Relaxed structures from a DFT study of an O vacancy near the interface of SiO2 on Ge(001)

They can include metastable forms and reference structures, such as a clean host or a free molecule. Learned potentials proposed many of the starting structures, and made any amorphous part.

A periodic cell (Ge192H8O141Si60), relaxed in HSE06:
401
Lattice="11.3532 11.3532 0 -11.3532 11.3532 0 -0.0758 -0.4005 28.642" pbc="T T T"
O 0.128 5.738 0.289
O -5.711 11.222 0.368
O -0.016 17.058 0.372
Ge -1.513 10.098 0.634
Ge 9.818 10.121 0.634
Ge -0.965 4.453 0.849
Ge -4.389 6.852 0.764
Ge -4.429 18.256 0.794
Ge -1.08 15.747 0.886
Ge 3.667 3.688 1.046
Ge -6.836 10.046 1.035
Ge -4.651 12.464 1.04
Ge 1.248 6.838 1.131
Ge 4.71 10.301 1.069
Ge 6.447 12.205 1.065
Ge -9.343 13.201 1.096
Ge 2.002 13.22 1.122
Ge 3.667 15.045 1.057
Ge 1.142 18.147 1.138
Ge -2.856 5.489 2.124
Ge -0.147 8.578 2.138
Ge -0.188 19.935 2.149
Ge -2.926 16.846 2.154
Ge 0.075 2.761 2.289
Ge -5.681 8.326 2.288
Ge 5.637 8.4 2.292
Ge -2.899 11.269 2.268
Ge 8.382 11.253 2.257
Ge 0.051 14.104 2.31
Ge 2.745 5.461 2.44
Ge -8.496 11.288 2.361
Ge 2.89 11.319 2.379
Ge 5.475 14.039 2.352
Ge -5.878 14.08 2.368
Ge 2.727 16.827 2.425
Ge -1.512 7.04 3.572
Ge 1.351 9.855 3.628
Ge 9.869 12.696 3.608
Ge 7.062 15.458 3.6
Ge -1.543 18.389 3.583
Ge 1.327 21.198 3.634
Ge 4.203 6.971 3.698
Ge -4.25 9.769 3.703
Ge 7.102 9.754 3.747
Ge -1.457 12.686 3.658
Ge -4.322 15.479 3.653
Ge 4.203 18.304 3.699
Ge 1.339 4.122 3.886
Ge -7.129 12.624 3.872
Ge 4.212 12.66 3.915
Ge 1.325 15.489 3.882
Ge -0.123 5.63 5.108
Ge -2.863 8.367 5.13
Ge 2.747 8.407 5.076
Ge -0.045 11.255 5.093
Ge 11.281 11.264 5.071
Ge -2.898 14.078 5.093
Ge 8.459 14.077 5.081
Ge -5.711 16.911 5.106
Ge 5.655 16.882 5.077
Ge -0.136 16.989 5.11
Ge 2.747 19.756 5.07
Ge -5.679 11.177 5.166
Ge 5.668 11.188 5.181
Ge -8.569 14.049 5.241
Ge -2.869 19.71 5.164
Ge 2.765 14.074 5.263
Ge -1.514 4.176 6.516
Ge -4.311 6.955 6.521
Ge 1.34 7.001 6.534
Ge -7.175 9.786 6.526
Ge -1.449 9.812 6.524
Ge 4.177 9.79 6.536
Ge -4.281 12.64 6.547
Ge 7.076 12.646 6.549
Ge -1.516 15.531 6.525
Ge 1.337 18.355 6.532
Ge -1.451 21.172 6.528
Ge 1.327 1.28 6.572
Ge 1.33 12.638 6.592
Ge -7.124 15.501 6.566
Ge 4.236 15.508 6.569
Ge -4.316 18.31 6.557
Ge -0.083 2.748 7.933
Ge 2.773 5.565 7.949
Ge -5.75 8.364 7.929
Ge 5.597 8.371 7.947
Ge -0.088 14.102 7.944
Ge 2.777 16.926 7.948
Ge -2.916 5.555 7.976
Ge -0.058 8.407 7.985
Ge -8.591 11.208 7.961
Ge -2.875 11.217 7.957
Ge 2.765 11.21 7.973
Ge 8.477 11.222 7.96
Ge -5.716 14.059 7.973
Ge 5.638 14.062 7.975
Ge -2.915 16.903 7.993
Ge -0.054 19.766 7.986
Ge -4.337 9.794 9.343
Ge -1.475 1.317 9.352
Ge 1.358 4.131 9.369
Ge -1.492 6.975 9.396
Ge 4.192 6.966 9.378
Ge 1.351 9.822 9.415
Ge 7.016 9.8 9.35
Ge -7.162 12.629 9.37
Ge 4.196 12.631 9.375
Ge -1.479 12.668 9.356
Ge -4.314 15.477 9.411
Ge 1.362 15.488 9.369
Ge 7.04 15.485 9.403
Ge -1.488 18.33 9.399
Ge 4.197 18.326 9.374
Ge 1.355 21.176 9.415
Ge -0.077 -0.072 10.798
Ge 2.769 2.689 10.796
Ge -0.054 5.545 10.8
Ge 5.6 5.542 10.806
Ge -8.558 8.396 10.792
Ge -2.937 8.402 10.799
Ge 2.789 8.392 10.791
Ge 8.418 8.404 10.801
Ge -5.747 11.197 10.791
Ge 5.606 11.2 10.795
Ge -0.079 11.278 10.8
Ge -2.892 14.039 10.802
Ge 2.77 14.045 10.797
Ge 8.463 14.044 10.794
Ge -0.05 16.899 10.804
Ge 5.602 16.898 10.803
Ge -1.458 4.083 12.207
Ge 4.203 4.092 12.208
Ge -4.359 6.984 12.232
Ge 1.376 6.984 12.188
Ge 6.995 6.983 12.231
Ge -7.167 9.801 12.245
Ge 4.183 9.799 12.242
Ge -1.543 9.882 12.182
Ge 9.812 9.886 12.181
Ge -4.31 12.601 12.195
Ge 7.043 12.608 12.19
Ge -1.455 15.434 12.212
Ge 4.204 15.449 12.207
Ge 1.382 18.34 12.189
Ge 1.348 1.298 12.26
Ge 1.348 12.65 12.259
Ge -0.072 8.483 13.499
Ge -0.067 19.842 13.496
Ge -2.914 5.505 13.554
Ge 2.79 5.53 13.586
Ge -5.717 13.992 13.609
Ge 5.637 13.995 13.606
Ge -2.913 16.858 13.555
Ge 2.793 16.885 13.59
Ge -0.073 2.689 13.715
Ge -5.788 8.383 13.703
Ge 5.565 8.383 13.699
Ge -8.613 11.192 13.681
Ge -2.952 11.23 13.713
Ge 2.739 11.19 13.678
Ge 8.396 11.235 13.707
Ge -0.07 14.037 13.721
Ge -1.443 6.977 14.813
Ge -1.44 18.334 14.806
Ge -4.28 4.064 14.991
Ge -7.184 12.624 15.049
Ge 4.169 12.623 15.042
Ge -4.278 15.414 14.993
Ge 1.321 4.22 15.062
Ge 4.13 6.947 15.095
Ge 1.331 9.747 15.101
Ge -4.386 9.786 15.147
Ge 6.963 9.789 15.144
Ge 1.324 15.573 15.066
Ge 4.129 18.303 15.102
Ge 1.329 21.106 15.105
Ge -1.513 1.272 15.16
Ge -1.501 12.612 15.174
Ge 0.364 6.179 16.215
Ge 0.361 17.533 16.213
Ge 3.029 3.014 16.304
Ge 5.477 5.301 16.331
Ge 2.23 7.849 16.345
Ge -2.672 8.447 16.274
Ge 3.031 14.361 16.305
Ge 5.479 16.655 16.335
Ge 2.226 19.207 16.35
Ge -2.668 19.808 16.264
Ge -2.57 3.065 16.426
Ge -2.562 14.413 16.421
Ge -0.341 10.881 16.527
Ge 10.999 10.903 16.509
Ge -5.824 11.244 16.538
Ge 5.525 11.248 16.538
H -1.484 4.134 16.576
H -1.476 15.484 16.565
O -1.437 9.547 16.842
O -1.443 20.918 16.836
O 4.22 4.19 16.877
O 4.227 15.534 16.873
O -4.736 12.36 17.366
O 6.615 12.359 17.37
O 2.412 2.361 17.838
O -4.917 5.68 17.789
O -0.49 6.057 17.775
O -3.116 7.64 17.768
H 2.524 8.185 17.806
O -6.751 10.431 17.833
O 4.592 10.445 17.835
O 2.423 13.697 17.839
O -4.926 17.047 17.784
O -0.5 17.403 17.77
O -3.107 18.991 17.753
H 2.521 19.543 17.811
O -3 2.725 18.116
O 5.693 8.107 18.13
O -2.985 14.07 18.112
O -0.073 -0.02 18.21
O -5.675 8.077 18.16
O -0.022 11.264 18.234
Si -4.438 7.068 18.472
Si 6.915 7.085 18.454
Si -4.314 13.302 18.611
Si 7.033 13.298 18.619
O 1.255 4.526 18.78
O 1.233 15.846 18.753
Si -6.187 9.389 18.943
Si 5.155 9.394 18.937
O -5.469 14.347 18.988
O 5.869 14.328 19.008
Si 2.215 3.289 19.14
Si 2.213 14.632 19.134
Si 0.127 5.597 19.191
Si 0.128 16.934 19.178
O -2.396 10.614 19.326
O 8.946 10.58 19.347
Si 10.549 10.728 19.528
Si -0.798 10.73 19.557
O 3.563 15.327 19.64
O 3.574 3.951 19.664
O -4.932 10 19.723
O 6.392 10.006 19.749
O 0.772 6.883 19.93
O 0.804 18.216 19.901
O -0.288 20.595 19.883
O -7.298 8.923 19.999
O 4.032 8.89 19.965
O -0.344 9.252 20.015
O -4.079 12.46 19.96
O 7.285 12.452 19.963
O -0.987 4.906 20.116
O -4.091 6.991 20.071
O 7.245 7.018 20.056
Si -6.277 15.092 20.144
Si 5.055 15.097 20.144
O -0.977 16.253 20.12
Si -3.713 10.912 20.198
Si 7.629 10.902 20.212
O 1.629 2.412 20.362
O 1.643 13.765 20.371
O -5.747 16.554 20.493
O 5.601 16.552 20.494
O -0.493 0.359 20.771
O -0.505 11.769 20.758
Si 0.494 19.538 20.778
Si 0.481 8.179 20.851
O -1.79 2.61 21.197
Si -4.469 5.858 21.176
O -1.83 13.992 21.25
Si -4.474 17.242 21.166
Si -1.787 4.221 21.327
O -3.293 4.767 21.298
O 1.857 8.88 21.337
Si -1.788 15.605 21.345
O -3.284 16.171 21.301
O 1.853 20.239 21.309
Si -7.96 8.416 21.373
Si 3.393 8.392 21.355
O 3.36 6.769 21.478
O 3.372 18.145 21.495
O -6.248 14.295 21.552
O 5.051 14.315 21.56
O -3.474 10.639 21.761
O 7.869 10.635 21.778
O 1.683 15.914 21.842
Si -0.9 1.44 21.888
Si 1.63 2.896 21.91
O 1.688 4.541 21.865
Si -0.922 12.815 21.903
Si 1.613 14.269 21.912
O -0.294 19.047 22.111
O -0.255 7.651 22.202
Si 2.694 5.678 22.483
Si 2.667 17.06 22.48
O 0.372 2.158 22.573
O -7.186 9.095 22.62
O 4.203 9.065 22.581
O 0.347 13.546 22.575
O -1.059 4.571 22.731
O -4.86 6.361 22.676
O 6.485 6.408 22.659
O -1.048 15.983 22.739
O -8.462 13.777 22.784
O 2.853 13.803 22.815
Si -7.084 14.609 22.902
Si 4.229 14.637 22.917
O 3.908 4.822 23.134
O -1.677 12.006 23.085
O 9.669 12.03 23.08
Si -3.162 11.389 23.155
Si 8.186 11.416 23.154
O 3.866 16.202 23.163
O -4.167 12.626 23.398
O 7.17 12.652 23.365
O 1.825 6.548 23.533
O 4.834 11.502 23.492
O 1.76 17.942 23.488
O -6.498 11.508 23.571
Si 0.363 18.774 23.571
Si 0.406 7.333 23.652
Si -7.017 10.026 23.931
Si 4.344 10.014 23.881
O -6.224 14.079 24.136
O 5.105 14.082 24.129
Si -1.44 5.076 24.209
O -3.008 5.362 24.166
Si -4.308 6.28 24.209
Si -5.542 12.625 24.232
Si 5.777 12.621 24.172
Si -1.442 16.528 24.201
O -3.025 16.735 24.155
Si -4.301 17.692 24.184
O 0.623 20.213 24.241
O -3.388 10.314 24.334
O 0.645 8.743 24.387
O 7.975 10.376 24.365
O -0.599 6.419 24.517
O -0.668 17.919 24.462
O -3.886 7.768 24.631
O 7.515 7.825 24.573
O -8.458 10.213 24.617
O 2.897 10.167 24.563
O -5.88 9.409 24.915
O 5.485 9.426 24.878
Si -4.284 9.239 25.137
Si 7.079 9.269 25.123
Si -9.733 9.523 25.308
O -1.199 3.987 25.384
O -5.229 5.624 25.395
Si 1.681 9.484 25.36
O -1.134 15.512 25.422
O -5.23 17.092 25.39
O 6.041 12.31 25.736
O -5.251 12.373 25.808
O -3.056 13.814 26.069
O -10.57 10.592 26.198
O 0.855 10.583 26.221
O 8.287 13.633 26.232
O 2.197 19.695 26.249
O 2.34 8.386 26.35
Si -2.168 3.576 26.617
H -1.696 7.988 26.589
Si -2.156 15.058 26.595
H -1.745 19.301 26.596
O -3.849 9.337 26.701
O 7.474 9.327 26.703
Si -4.828 4.883 26.802
Si 6.8 13.275 26.788
Si -4.475 13.426 26.762
O -5.345 14.809 26.848
Si -4.823 16.346 26.791
O -3.202 4.804 26.931
O 6 14.698 26.892
O -3.195 16.28 26.937
Si -2.702 8.527 27.528
Si 8.635 8.536 27.538
Si -10.553 10.874 27.797
Si 0.834 10.894 27.813
Si 2.435 19.724 27.838
Si 2.618 8.521 27.93
O -1.353 3.24 27.958
O -1.422 14.608 27.95
O -5.403 5.67 28.104
O 5.935 5.769 28.09
O -9.695 12.212 28.07
O 1.642 12.263 28.085
O -7.415 8.814 28.197
O 4.09 9.147 28.18
O 6.918 12.492 28.172
O -4.148 12.84 28.213
H 3.938 3.655 28.253
H 3.908 14.996 28.253
O 2.061 18.285 28.423
O -3.31 7.378 28.46
O -9.893 9.529 28.47
O 1.544 9.601 28.533
O -0.608 11.005 28.524
O 10.735 11.034 28.549
O 2.363 7.092 28.616
O -3.32 18.806 28.552

A periodic cell (Ge192H8O141Si60, charge -1, net moment 1 μB), relaxed in HSE06:
401
Lattice="11.3532 11.3532 0 -11.3532 11.3532 0 -0.0758 -0.4005 28.642" pbc="T T T"
O 0.05 5.694 0.346
O -5.71 11.21 0.383
O -0.012 17.053 0.389
Ge 9.821 10.118 0.642
Ge -1.504 10.085 0.652
Ge 4.91 10.358 0.682
Ge -4.403 6.847 0.787
Ge 6.865 6.916 0.834
Ge -1.031 4.4 0.897
Ge -1.067 15.73 0.9
Ge -4.65 12.457 1.049
Ge 3.659 3.688 1.062
Ge 1.196 6.799 1.139
Ge -6.838 10.04 1.056
Ge 2.053 13.126 1.149
Ge -9.35 13.201 1.112
Ge 3.662 15.018 1.054
Ge 7.356 13.155 1.164
Ge 1.149 18.141 1.15
Ge -2.93 16.846 2.136
Ge -2.893 5.473 2.17
Ge 5.482 8.453 2.209
Ge -0.138 8.576 2.162
Ge 3.038 11.161 2.248
Ge -0.187 19.927 2.159
Ge 0.056 2.725 2.319
Ge -5.686 8.322 2.314
Ge -2.893 11.266 2.275
Ge 8.423 11.254 2.285
Ge 0.088 14.071 2.291
Ge -8.5 11.287 2.375
Ge -5.875 14.081 2.373
Ge 5.496 14.115 2.387
Ge 2.735 16.809 2.426
Ge 2.732 5.461 2.452
Ge -1.517 7.04 3.58
Ge 1.393 9.883 3.598
Ge -1.55 18.377 3.579
Ge 4.211 6.962 3.695
Ge 7.022 9.739 3.674
Ge -4.246 9.769 3.715
Ge 9.902 12.649 3.671
Ge -1.44 12.685 3.657
Ge -4.312 15.481 3.653
Ge 7.019 15.519 3.698
Ge 4.198 18.294 3.719
Ge 1.323 21.195 3.651
Ge 4.238 12.587 3.824
Ge 1.327 4.114 3.888
Ge -7.127 12.624 3.879
Ge 1.33 15.47 3.877
Ge -0.126 5.629 5.116
Ge -2.858 8.37 5.144
Ge 2.743 8.4 5.061
Ge -0.026 11.243 5.08
Ge 11.309 11.251 5.128
Ge -2.892 14.072 5.087
Ge 8.463 14.079 5.088
Ge -5.716 16.902 5.106
Ge -0.131 16.979 5.102
Ge -2.896 19.733 5.113
Ge 2.745 19.752 5.079
Ge -5.678 11.177 5.174
Ge 5.682 11.188 5.167
Ge -8.571 14.049 5.247
Ge 2.807 14.038 5.202
Ge 5.644 16.929 5.158
Ge -1.511 4.174 6.525
Ge 1.344 7.004 6.533
Ge 7.04 6.964 6.534
Ge -7.174 9.784 6.534
Ge -1.437 9.817 6.524
Ge 4.181 9.787 6.516
Ge -4.274 12.64 6.549
Ge 7.079 12.643 6.548
Ge -1.512 15.526 6.52
Ge 1.334 18.344 6.534
Ge -1.467 21.153 6.524
Ge 1.348 1.28 6.601
Ge -4.304 6.988 6.566
Ge 1.353 12.636 6.564
Ge -7.119 15.495 6.571
Ge 4.226 15.487 6.568
Ge -0.078 2.749 7.943
Ge 2.774 5.563 7.947
Ge 5.599 8.371 7.933
Ge -0.071 14.096 7.926
Ge 2.773 16.91 7.947
Ge -2.91 5.555 7.988
Ge -5.75 8.383 7.958
Ge -0.054 8.404 7.987
Ge -8.578 11.204 7.98
Ge -2.869 11.216 7.957
Ge 2.773 11.206 7.96
Ge 8.477 11.217 7.959
Ge -5.714 14.053 7.977
Ge 5.641 14.055 7.976
Ge -2.914 16.907 7.977
Ge -0.064 19.754 7.983
Ge 7.015 9.795 9.346
Ge -1.468 12.669 9.345
Ge 1.364 4.133 9.373
Ge -1.485 6.975 9.404
Ge 4.198 6.967 9.37
Ge -4.331 9.807 9.36
Ge 1.358 9.822 9.409
Ge -7.15 12.625 9.384
Ge 4.197 12.624 9.373
Ge 9.88 12.665 9.352
Ge -4.31 15.48 9.402
Ge 1.359 15.481 9.371
Ge 7.04 15.482 9.405
Ge -1.49 18.321 9.4
Ge 4.195 18.316 9.373
Ge 1.351 21.168 9.412
Ge -0.075 -0.077 10.797
Ge 2.774 2.689 10.799
Ge -0.048 5.544 10.805
Ge 5.604 5.542 10.8
Ge -8.561 8.388 10.79
Ge -2.933 8.402 10.804
Ge 2.795 8.391 10.787
Ge 8.417 8.401 10.797
Ge -5.74 11.201 10.806
Ge 5.608 11.196 10.794
Ge -0.074 11.277 10.794
Ge -2.884 14.041 10.791
Ge 2.773 14.04 10.795
Ge 8.465 14.041 10.794
Ge -0.051 16.893 10.804
Ge 5.603 16.896 10.806
Ge -1.453 4.08 12.207
Ge 4.208 4.093 12.207
Ge -4.357 6.982 12.234
Ge 1.384 6.984 12.188
Ge 6.996 6.981 12.23
Ge -7.166 9.795 12.243
Ge 4.187 9.795 12.241
Ge -1.537 9.885 12.18
Ge 9.812 9.882 12.178
Ge -4.301 12.609 12.196
Ge 7.044 12.605 12.189
Ge -1.454 15.432 12.21
Ge 4.205 15.444 12.207
Ge 1.381 18.334 12.188
Ge 1.351 1.294 12.259
Ge 1.35 12.648 12.258
Ge -0.066 8.484 13.496
Ge -0.068 19.837 13.494
Ge -2.91 5.503 13.553
Ge 2.797 5.53 13.589
Ge -5.711 13.996 13.608
Ge 5.639 13.992 13.608
Ge -2.911 16.857 13.553
Ge 2.794 16.882 13.59
Ge -0.07 2.685 13.715
Ge -5.787 8.381 13.704
Ge 5.567 8.381 13.701
Ge -8.609 11.189 13.676
Ge -2.948 11.233 13.71
Ge 2.741 11.185 13.674
Ge 8.399 11.232 13.704
Ge -0.069 14.036 13.718
Ge -1.439 6.978 14.808
Ge -1.441 18.332 14.808
Ge -4.274 4.061 14.991
Ge -7.18 12.622 15.043
Ge 4.169 12.617 15.04
Ge -4.274 15.416 14.992
Ge 1.327 4.216 15.062
Ge 4.134 6.947 15.101
Ge 1.334 9.745 15.101
Ge -4.382 9.788 15.144
Ge 6.969 9.788 15.143
Ge 1.323 15.571 15.065
Ge 4.131 18.3 15.101
Ge 1.334 21.101 15.097
Ge -1.51 1.265 15.16
Ge -1.503 12.615 15.171
Ge 0.365 6.175 16.209
Ge 0.363 17.531 16.211
Ge 3.034 3.009 16.304
Ge 5.485 5.3 16.333
Ge 2.23 7.847 16.347
Ge -2.666 8.449 16.27
Ge 3.03 14.356 16.3
Ge 5.483 16.653 16.329
Ge 2.228 19.204 16.347
Ge -2.666 19.807 16.268
Ge -2.569 3.056 16.427
Ge -2.564 14.414 16.424
Ge -0.343 10.886 16.515
Ge 11.008 10.895 16.5
Ge -5.82 11.249 16.534
Ge 5.524 11.242 16.536
H -1.48 4.123 16.581
H -1.475 15.483 16.572
O -1.435 9.551 16.846
O -1.429 20.907 16.836
O 4.23 4.182 16.873
O 4.236 15.523 16.857
O -4.742 12.367 17.373
O 6.603 12.357 17.376
O 2.425 2.353 17.842
O -4.924 5.681 17.792
O -0.496 6.042 17.767
O -3.114 7.635 17.76
H 2.52 8.183 17.809
O -6.749 10.435 17.829
O 4.593 10.428 17.83
O 2.423 13.704 17.84
O -4.912 17.036 17.787
O -0.5 17.41 17.769
O -3.114 19.003 17.764
H 2.519 19.541 17.808
O -3.001 2.717 18.118
O 5.676 8.078 18.145
O -2.994 14.08 18.116
O -0.046 -0.032 18.201
O -5.67 8.084 18.156
O -0.035 11.295 18.218
Si -4.437 7.07 18.467
Si 6.916 7.075 18.463
Si -4.319 13.308 18.618
Si 7.028 13.297 18.621
O 1.224 4.49 18.782
O 1.199 15.83 18.774
Si -6.185 9.394 18.938
Si 5.158 9.383 18.935
O -5.478 14.345 19.005
O 5.869 14.337 19.006
Si 2.219 3.283 19.141
Si 2.218 14.643 19.133
Si 0.122 5.591 19.183
Si 0.116 16.945 19.183
O -2.397 10.614 19.331
O 8.956 10.606 19.312
Si -0.796 10.739 19.539
Si 10.558 10.737 19.516
O 3.568 3.985 19.641
O 3.564 15.379 19.593
O -4.933 10.005 19.725
O 6.414 9.993 19.719
O 0.792 6.881 19.895
O 0.804 18.226 19.899
O -0.3 20.604 19.899
O -7.299 8.928 19.99
O 4.045 8.906 19.985
O -0.322 9.256 19.959
O 7.275 12.447 19.966
O -4.075 12.464 19.965
O -0.993 4.935 20.13
O -4.091 6.996 20.067
Si -6.293 15.105 20.147
Si 5.042 15.114 20.126
O -1.003 16.292 20.128
O -4.099 18.361 20.064
Si -3.714 10.916 20.202
Si 7.641 10.897 20.19
O 1.671 2.398 20.376
O 1.7 13.763 20.385
O -5.753 16.561 20.501
O 5.603 16.555 20.506
O -0.493 0.382 20.75
O -0.496 11.765 20.75
Si 0.484 8.179 20.809
Si 0.495 19.545 20.782
O -1.79 2.63 21.195
Si -4.468 5.871 21.18
O -1.815 13.999 21.224
Si -4.477 17.239 21.179
Si -1.786 4.239 21.339
O -3.294 4.781 21.311
O 1.851 8.88 21.319
Si -1.794 15.611 21.348
O -3.299 16.155 21.318
O 1.856 20.25 21.304
Si -7.957 8.427 21.367
Si 3.389 8.399 21.363
O 3.359 6.775 21.482
O 4.993 14.311 21.527
O 3.372 18.157 21.49
O -6.292 14.31 21.555
O 7.9 10.604 21.749
O -3.478 10.642 21.766
O 1.692 15.921 21.838
Si -0.904 1.451 21.876
Si 1.633 2.898 21.919
O 1.689 4.543 21.856
Si -0.917 12.82 21.887
Si 1.624 14.276 21.921
O -0.28 7.65 22.142
O -0.286 19.05 22.117
Si 2.678 5.691 22.485
Si 2.674 17.071 22.477
O 0.366 2.165 22.566
O -7.177 9.107 22.61
O 4.177 9.069 22.602
O 0.35 13.551 22.561
O -1.058 4.582 22.746
O -4.86 6.387 22.674
O 6.48 6.403 22.671
O -1.051 15.977 22.742
O -8.479 13.79 22.826
O 2.842 13.824 22.863
Si -7.101 14.626 22.922
Si 4.226 14.65 22.91
Si 8.19 11.396 23.125
O -1.678 12.023 23.07
O 9.666 12.031 23.061
O 3.886 4.838 23.156
Si -3.161 11.405 23.153
O 3.878 16.218 23.156
O 7.154 12.62 23.297
O -4.167 12.643 23.385
O 1.785 6.567 23.508
O 4.798 11.511 23.491
O 1.769 17.947 23.49
Si 0.376 7.374 23.605
O -6.494 11.519 23.567
Si 0.37 18.775 23.578
Si -7.005 10.033 23.926
Si 4.329 10.02 23.902
Si 5.778 12.62 24.132
O -6.219 14.092 24.138
O 5.141 14.098 24.091
Si -1.445 5.115 24.215
O -3.021 5.363 24.165
Si -4.304 6.309 24.205
Si -5.538 12.637 24.229
Si -1.44 16.526 24.206
O -3.021 16.74 24.157
Si -4.303 17.689 24.198
O 0.633 20.212 24.25
O 0.614 8.814 24.279
O -3.377 10.344 24.343
O 7.984 10.368 24.345
O -0.638 6.485 24.487
O -0.66 17.914 24.463
O -3.854 7.794 24.605
O 7.509 7.825 24.576
O -8.447 10.211 24.612
O 2.897 10.157 24.613
O -5.863 9.415 24.902
O 5.495 9.444 24.874
Si -4.267 9.254 25.137
Si 7.085 9.274 25.123
Si -9.719 9.524 25.314
Si 1.628 9.479 25.335
O -1.174 4.061 25.414
O -5.233 5.684 25.399
O -1.132 15.508 25.423
O -5.225 17.084 25.403
O 6.065 12.33 25.691
O -5.241 12.371 25.799
O -3.044 13.805 26.076
O -10.551 10.599 26.197
O 0.817 10.578 26.211
O 8.287 13.699 26.161
O 2.18 8.299 26.285
O 2.216 19.699 26.254
Si -2.172 3.624 26.617
H -1.712 7.96 26.614
Si -2.148 15.053 26.603
H -1.773 19.269 26.638
O -3.841 9.337 26.701
O 7.487 9.34 26.696
Si 6.807 13.322 26.727
Si -4.835 4.924 26.798
Si -4.465 13.416 26.766
O 5.996 14.737 26.842
O -5.336 14.796 26.847
Si -4.819 16.337 26.809
O -3.209 4.848 26.932
O -3.189 16.273 26.94
Si -2.707 8.524 27.55
Si 8.609 8.531 27.566
Si -10.548 10.874 27.799
Si 0.836 10.861 27.812
Si 2.438 19.721 27.847
Si 2.536 8.407 27.86
O -1.412 3.229 27.974
O -1.408 14.606 27.953
O -5.416 5.684 28.11
O 5.932 5.736 28.109
O 4.036 8.921 28.051
O -9.695 12.213 28.082
O 1.66 12.218 28.093
O 6.878 12.506 28.098
O -7.413 8.803 28.217
O -4.147 12.817 28.211
H 3.927 3.641 28.264
H 3.917 14.997 28.26
O 2.05 18.282 28.42
O 2.222 6.979 28.521
O -3.339 7.393 28.488
O -9.89 9.529 28.471
O 1.524 9.537 28.491
O -0.599 10.989 28.54
O 10.731 11.026 28.532
O -3.382 18.825 28.577
